{"formula": "H interstitial at the SiO2/Si0.75Ge0.25(110) interface (Si0.75Ge0.25 strained to Si)", "case": "2.2 Å into the Si0.75Ge0.25 from interface 1, bonded to 2 Si at charge +1, bonded to 1 Si at charge -1", "xc": "HSE06", "remark": "one site in one model; this method missed its lab check", "A_iso(29Si) of the atom with the highest spin population, q = 0 [MHz]": -351.7}
{"formula": "interstitial H near the SiO2/4H-SiC interfaces on both polar faces (model 3)", "case": "3.1 Å into the amorphous SiO2 from interface 1, the Si face, (0001), of 4H-SiC against SiO2, bonded to 1 O at charge +1, bonded to 1 Si at charge -1", "xc": "HSE06", "remark": "one site in one model; its rebonding leaves an atom further out short of a bond; the defect moves or rebonds away from this site; this method missed its lab check", "A_iso(29Si) of the atom with the highest spin population, q = 0 [MHz]": -582.0}
{"formula": "Si vacancy near the Si3N4/Si(001) interface", "case": "5.4 Å into the Si from interface 1, at a site bonded to 4 Si", "xc": "HSE06", "remark": "one site in one model; this method missed its lab check", "A_iso(29Si) of the atom with the highest spin population, q = -1 [MHz]": -347.3}
{"formula": "O vacancy with added 2 H near the interface of HfO2/SiO2 on Si(001) (model 2)", "case": "0.0 Å into the Si from interface 1, the upper (001) face of Si against SiO2", "xc": "HSE06", "remark": "one site in one model; this method missed its lab check", "A_iso(29Si) of the atom with the highest spin population, q = +1 [MHz]": -196.9}
{"formula": "O vacancy near the amorphous La2O3/amorphous SiO2 interface", "case": "5.8 Å into the amorphous SiO2 from interface 2, at a site bonded to 2 Si", "xc": "HSE06", "remark": "one site in one model; this method missed its lab check", "A_iso(29Si) of the atom with the highest spin population, q = +1 [MHz]": -1169.6}